Calculated properties

We ran PBEsol+D3(BJ) on Rb2K2SeS in Pmn2_1, No. 31 (remark: doubtful: it includes the strain energy of another functional's geometry) and found that its energy of mixing from RbKS and RbKSe in the Pnma structure is 3.035 meV/atom.